First-principles data

[rev-vdW-DF2] C6* (ring) → C6* (chain) on Ir(211), chain-C6: a chain of bare carbon atoms, ring-C6: a ring of bare carbon atoms (remark: this method missed its lab check): E_TS − E_IS, with the adsorbed reactant as initial state = 0.84 eV
[LAK] GePdSc [P-62m], structure optimized with r2SCAN: product of bulk resistivity and electron mean free path for current along a, with constant mean free path = 18.2 ×10⁻¹⁶ Ω m², ρ₀λ product along c (constant mean free path approximation) = 10.2 ×10⁻¹⁶ Ω m², ρ×λ figure of merit (constant mean free path, from the isotropic average of the conductivity tensor) = 14.4 ×10⁻¹⁶ Ω m²
[r2SCAN with half a core hole] amorphous In-Ga-Zn oxide (In:Ga:Zn = 5:1:3), mean spectrum of 32 random O atoms, defect-free, 1 eV broadening, energy scale calibrated to ZnO's measured peak (remark: such values missed their lab check; a learned potential made the glass): O K-edge absorption onset at a cross section of 0.25 Mb = 531.54 eV, E_centroid (O K-edge XAS, 528–548 eV) = 538.59 eV, X-ray absorption peak energy E_p (O K edge, 1st of 2 peaks) = 534.0 eV, O K-edge NEXAFS peak energy (2nd peak out of 2) = 537.2 eV
[ωB97M-V//ωB97X-D3(BJ)] unimolecular decomposition of the isolated Ni(C2H4)(CO) cation to Ni(C2H4) + CO⁺ (remark: not checked against measurements; unsure, as CCSD(T) disagrees; the double hybrid and the other functionals disagree): ΔE of dissociation at 0 K = 9.27 eV
[DFT (r2SCAN)] low-density a-InGaZnO4 model with ρ = 5.24 g·cm⁻³, Ga atom (bonded to 4 O; 3.09 Å from the defect) at interstitial H (charge -1; as H on metal; nearest metals Ga at 1.5 Å, Ga at 2.8 Å, Zn at 3.0 Å, Ga at 3.1 Å and Zn at 3.7 Å) (remark: not checked against measurements; a learned potential made the glass; usually not the lowest form at this charge; without the cell's charged background, about 0.2 eV higher per unit of positive charge; with the core hole its sign may differ): initial-state contribution to the Ga 1s binding energy shift from the average over Ga atoms in the defect-free film = -0.43 eV, Ga 1s binding energy shift without final-state effects, relative to the same atom in the absence of the defect = -0.10 eV
[ωB97M-V//ωB97X-D3(BJ)] an intermediate of the gas-phase reaction HfCl4 + SiH3OSiOSiH3 → Hf(SiCl(OSiH3)2)Cl3, singlet, with both the old and the new bonds; second reactant: a molecular model of a twofold Si, which is a silylene; surface modeled: silica (remark: not checked against measurements): enthalpy at 298 K with respect to the infinitely separated reactants = -105.5 kJ/mol
[HSE06 on r2SCAN geometries] Si (silicon) [Fd-3m], aluminum interstitial at the 90° Shockley partial, Burgers vector 1/6⟨112⟩, line along ⟨110⟩, glide plane (111), core structure: glide set, with the double-period reconstruction, one defect per 15.4 Å of line (remark: the same calculation in r2SCAN missed its lab check): defect–dislocation interaction energy at defect charge q = +1, with attraction counted as positive = 1.22 eV
[rev-vdW-DF2] CN adsorbed on (110)-oriented, Al/Ni-terminated NiAl after prior adsorption of 10.7 O atoms per nm², simulation cell of 0.94 nm² in the surface plane (remark: this method missed its lab check on clean surfaces; the surface itself rearranges): formation energy referenced to gas-phase CH4, NH3 and H2 = 2.55 eV, ΔE_ads relative to the clean surface (positive = weaker adsorption) = 0.27 eV